DFT results

Task: estimate the DFT-r2SCAN result for germanium dioxide (GeO2) [P21/c].
Answer: shortest Ge nearest-neighbor distance 1.741 Å